a-InGaO (In:Ga = 1:5), O atom (bonded to 3 Ga; 2.62 Å from the defect) at an O vacancy holding one H (charge -1; as H on metal; the missing O was bonded to 3 Ga; nearest metals Ga at 1.8 Å, Ga at 1.8 Å, Ga at 2.0 Å, Ga at 3.3 Å and Ga at 3.6 Å) by r2SCAN meta-GGA (remark: such values missed their lab check; a learned potential made the glass; metals trap two of the electrons, and in HSE06 such forms are almost never as stable as charge +1) → ¹⁷O NMR quadrupolar coupling parameter C_Q 5.22 MHz, η (EFG) 0.44
In-Ga-Zn oxide (amorphous, 2:3:1 metal atomic ratio), O atom (bonded to 3 In and 1 Zn; 2.75 Å from the defect) at an O vacancy holding one H (charge -1; as H on metal; the missing O was bonded to 1 In, 1 Ga and 2 Zn; nearest metals Zn at 1.8 Å, Zn at 1.9 Å, Ga at 2.1 Å, In at 2.4 Å and In at 3.4 Å) by HSE06 on r2SCAN geometries (remark: such values missed their lab check; a learned potential made the glass; metals trap two of the electrons, and in HSE06 such forms are almost never as stable as charge +1) → ¹⁷O NMR quadrupolar coupling parameter C_Q -1.28 MHz